First-principles data

Q: What does RPBE ΔSCF on r2SCAN+rVV10 geometries give for a surface Ir atom (bonded to 9 Ir, and to C and W of the adsorbate; 0.2 Å above the adsorbate-free surface's top heavy atom) beside reacted W(CO)6 (split into C4O4W (on Ir) and 2 × CO (on Ir)) on clean Ir(111) (adsorbate coverage of 0.98 per nm²) (remark: its lab check passed, but had no case like this; other products may be lower)?
A: The binding energy Eb of the iridium 4f7/2 level with respect to the Fermi energy after calibration to one experimental line is 60.74 eV and the Ir 4f7/2 chemical shift referenced to the substrate's own Ir 4f7/2 line is -0.07 eV.